r2SCAN gives the (010) face of orthorhombic YScNi$_2$Zn (space group Imm2, no. 44) (t$_{film}$ = 10.4 Å) a surface energy γ of 1.57 J/m^2.
r2SCAN predicts that the (010) face of monoclinic Ga$_5$AlP$_4$As$_2$ (space group Cm, no. 8) (t$_{film}$ = 11.7 Å) has a surface energy γ of 0.79 J/m^2.
PBEsol gives the (100) surface of Ba2YO3F (space group P4/nmm) (6.5 Å film) a surface energy γ of 0.70 J/m^2.
PBEsol predicts that the (100) face of tetragonal BaCu$_2$GaS$_4$ (space group I-42m, no. 121) (t$_{film}$ = 12.7 Å) has a surface energy γ of 0.34 J/m^2.
PET-OMat-S (machine-learned potential) predicts that the (110) face of tetragonal Ba$_4$CuZn (space group P4/mmm, no. 123) (t$_{film}$ = 11.3 Å) has a surface energy γ of 0.26 J/m^2.
EAM (force field) gives the (11-20) face of rhombohedral Co$_2$PdNi$_5$ (space group R3m, no. 160) (t$_{film}$ = 6.3 Å) a surface energy γ of 1.96 J/m^2.
PBEsol gives the (001) face of tetragonal La$_5$RuTe$_4$ (space group I4/m, no. 87) (t$_{film}$ = 9.6 Å) a surface energy γ of 0.49 J/m^2.
BEEF-vdW gives the (100) surface of ThCuPO (space group P4/nmm) (5.8 Å film) (remark: doubtful: it includes the strain energy of another functional's geometry) a surface energy γ of 1.54 J/m^2.
r2SCAN predicts that the (100) surface of In4GaAs4Sb (space group Imm2) (8.6 Å film) has a surface energy γ of 0.51 J/m^2.
LDA gives the (10-10) face of trigonal K$_2$Mg$_2$Si$_2$O$_7$ (space group P-31m, no. 162) (t$_{film}$ = 13.2 Å) (remark: doubtful: it includes the strain energy of another functional's geometry) a surface energy γ of 1.11 J/m^2.
r2SCAN predicts that the (101) surface of γ-ZrH (space group P42/mmc) (10.8 Å film) has a surface energy γ of 1.63 J/m^2.
PBEsol gives the (100) face of tetragonal ZrNbN (space group P4/nmm, no. 129) (t$_{film}$ = 8.2 Å) a surface energy γ of 2.54 J/m^2.
LDA gives the (100) face of orthorhombic Sc$_2$NiIn$_2$Sn$_4$ (space group Cmmm, no. 65) (t$_{film}$ = 6.3 Å) (remark: doubtful: it includes the strain energy of another functional's geometry) a surface energy γ of 1.19 J/m^2.
PBEsol gives the (010) face of orthorhombic TiPtGe$_2$ (space group Pmc2$_1$, no. 26) (t$_{film}$ = 12.9 Å) a surface energy γ of 1.54 J/m^2.
r2SCAN+D3(BJ)-ATM gives the (101) face of tetragonal Rh$_5$Zn (space group P4/mmm, no. 123) (t$_{film}$ = 5.2 Å) a surface energy γ of 2.61 J/m^2.
PET-OMat-S (machine-learned potential) gives the (11-20) face of rhombohedral Mg$_2$SeTe (space group R3m, no. 160) (t$_{film}$ = 19.7 Å) a surface energy γ of 0.32 J/m^2.
PBEsol gives the (100) face of orthorhombic In$_2$Al$_3$P$_2$As$_3$ (space group Imm2, no. 44) (t$_{film}$ = 4.1 Å) a surface energy γ of 0.61 J/m^2.
PBEsol predicts that the (0001) face of trigonal Pt$_7$Pd$_2$ (space group P-31m, no. 162) (t$_{film}$ = 13.5 Å) has a surface energy γ of 1.77 J/m^2.
r2SCAN+SOC gives the (100) face of tetragonal ZrIn$_3$ (space group I4/mmm, no. 139) (t$_{film}$ = 10.6 Å) a surface energy γ of 1.22 J/m^2.
LDA predicts that the (100) face of tetragonal SnTe$_3$ (space group P4/nmm, no. 129) (t$_{film}$ = 8.8 Å) has a surface energy γ of 0.38 J/m^2.
PET-MAD-S 1.6 (machine-learned potential) predicts that the (100) surface of Ti2Co (space group I4/mcm) (8.7 Å film) has a surface energy γ of 2.40 J/m^2.
HISS gives the (100) face of beta-tungsten diphosphide (t$_{film}$ = 6.3 Å) (remark: doubtful: it includes the strain energy of another functional's geometry) a surface energy γ of 2.86 J/m^2.
LDA gives the (110) face of orthorhombic SiS$_2$ (silicon disulfide) (space group Pna2$_1$, no. 33) (t$_{film}$ = 13.9 Å) (remark: doubtful: it includes the strain energy of another functional's geometry) a surface energy γ of 0.64 J/m^2.
PET-OMat-S (machine-learned potential) gives the (110) face of monoclinic Sc$_6$As$_2$S (space group C2/m, no. 12) (t$_{film}$ = 10.6 Å) a surface energy γ of 1.26 J/m^2.
PBEsol gives the (010) face of monoclinic Ca$_3$Ni$_2$Ga$_3$ (space group C2/m, no. 12) (t$_{film}$ = 6.1 Å) a surface energy γ of 1.28 J/m^2.
HISS gives the (110) face of cubic Nb$_2$MoCo (space group Fm-3m, no. 225) (t$_{film}$ = 6.6 Å) (remark: doubtful: it includes the strain energy of another functional's geometry) a surface energy γ of 2.75 J/m^2.
HSE06 predicts that the (110) face of triclinic Cs$_2$Hg$_3$Ge$_2$S$_8$ (space group P-1, no. 2) (t$_{film}$ = 8.0 Å) has a surface energy γ of 0.19 J/m^2.
r2SCAN+D3(BJ)-ATM+SOC gives the (311) face of cubic PtAg$_3$ (space group Pm-3m, no. 221) (t$_{film}$ = 7.3 Å) (remark: doubtful: it includes the strain energy of another functional's geometry) a surface energy γ of 1.56 J/m^2.
MS0 predicts that the (110) face of tetragonal Ba$_2$SrMg (space group P4/mmm, no. 123) (t$_{film}$ = 9.2 Å) (remark: doubtful: it includes the strain energy of another functional's geometry) has a surface energy γ of 0.37 J/m^2.
EAM (force field) gives the (110) face of tetragonal WPt$_2$Cu (space group P4/mmm, no. 123) (t$_{film}$ = 3.9 Å) a surface energy γ of 2.32 J/m^2.
HSE12s gives the (10-10) face of hexagonal Hf$_2$Zr$_7$ (space group P-62m, no. 189) (t$_{film}$ = 14.9 Å) (remark: doubtful: it includes the strain energy of another functional's geometry) a surface energy γ of 1.89 J/m^2.
LDA predicts that the (110) face of tetragonal CaSc$_4$Pd$_5$ (space group P4/mmm, no. 123) (t$_{film}$ = 9.4 Å) (remark: doubtful: it includes the strain energy of another functional's geometry) has a surface energy γ of 1.42 J/m^2.